r2SCAN+rVV10 run on bare W(110), reaction Si(OH)(OtBu)3 → Si(OtBu)3* + OH* (Si(OH)(OtBu)3 = tris(tert-butoxy)(hydroxy)silane) at a full inhibitor layer of (dimethylamino)trimethylsilane (bound by SiMe3(NMe2) → SiC5H14N* + ½ H2; 2.0 per nm²), less one molecule per cell,, 1.48 nm² cell (remark: not checked against measurements) finished: ΔE‡ relative to the separated reactants = -0.14 eV, activation energy E_a referenced to the adsorbed state = 1.28 eV, change in transition-state energy on inhibition, inhibited minus uninhibited, most favourable site on each surface = 1.82 eV, reaction energy from the separated reactants to the adsorbed products = -1.29 eV
optB88-vdW//r2SCAN+rVV10 run on amorphous HfO2 with 6.7 OH per 100 Å² of surface, reaction O-H* + Hf(NMe2)4 → O-Hf(NMe2)3* + HNMe2 (Hf(NMe2)4 = tetrakis(dimethylamido)hafnium) at a full inhibitor layer of imidazole (bound by imidazole + OH* → C3H3N2* + H2O; 3.3 per nm²), less one molecule per cell,, 1.19 nm² supercell (remark: not checked against measurements; from a constrained structure, not a true saddle; one patch of a glass that a learned potential made) finished: ΔE‡ relative to the separated reactants = -1.35 eV, activation energy E_a referenced to the adsorbed state = 0.18 eV, change in transition-state energy on inhibition, inhibited minus uninhibited, most favourable site on each surface = 0.66 eV
optB88-vdW//r2SCAN+rVV10 run on amorphous SiO2 with 4.1 OH per 100 Å² of surface, reaction O-[C10H23Si]* + Hf(NMe2)4 → O-Hf(NMe2)3* + [C10H23Si]NMe2 (Hf(NMe2)4 = tetrakis(dimethylamido)hafnium) at a full inhibitor layer of (dimethylamino)dimethyl(octyl)silane (bound by SiMe2(nOct)(NMe2) + H* → SiC10H23* + C2H7N; 2.8 per nm²), less one molecule per cell,, 1.45 nm² supercell (remark: not checked against measurements; a higher saddle may lie on the way; an unconfirmed saddle; one patch of a glass that a learned potential made; the reference layer relaxed to a lower form; the slab has a lower form) finished: ΔE‡ relative to the separated reactants = 1.39 eV, activation energy E_a referenced to the adsorbed state = 2.55 eV
rev-vdW-DF2//r2SCAN+rVV10 run on clean Ru(0001), reaction HfCl4 → HfCl3* + Cl* at a full inhibitor layer of 1-hexene (bound by BuCHCH2 → C6H11* + ½ H2; 4.4 per nm²), 1.57 nm² supercell (remark: not checked against measurements; the inhibitors move aside, over an unknown barrier; the top may be a constrained point on the way into the layer) finished: ΔE‡ relative to the separated reactants = 0.88 eV, change in transition-state energy on inhibition, inhibited minus uninhibited, most favourable site on each surface = 3.20 eV
optB88-vdW//r2SCAN+rVV10 run on clean TiN(100) surface, reaction [C6H5O]* + Ru(tmm)(CO)3 → [C6H5O]Ru(tmm)(CO)2* + CO (Ru(tmm)(CO)3 = tricarbonyl(trimethylenemethane)ruthenium) at a full inhibitor layer of phenol (bound by phenol → C6H5O* + ½ H2; 5.6 per nm²), less one molecule per cell,, 1.78 nm² supercell (remark: not checked against measurements; from a constrained structure, not a true saddle) finished: ΔE‡ relative to the separated reactants = 6.58 eV, activation energy E_a referenced to the adsorbed state = 7.49 eV
optB88-vdW//r2SCAN+rVV10 run on clean Cu(111), reaction Ru(EtCp)2 → C14H17Ru* + H* (by C-H scission; Ru(EtCp)2 = bis(ethylcyclopentadienyl)ruthenium) at a full inhibitor layer of octylphosphonic acid (bound by OctPO3H2 → PC8H18O3* + ½ H2; 5.4 per nm²), less one molecule per cell,, 1.48 nm² supercell (remark: not checked against measurements; from a constrained structure, not a true saddle; the inhibitors move aside, over an unknown barrier; the reference layer relaxed to a lower form) finished: ΔE‡ relative to the separated reactants = 3.13 eV, activation energy E_a referenced to the adsorbed state = 3.78 eV, change in transition-state energy on inhibition, inhibited minus uninhibited, most favourable site on each surface = 2.95 eV